monoclinic SrFeN₂ [P2₁/c, no. 14] was studied in PET-OMat-S (machine-learned potential), where its bulk modulus equals 89 GPa.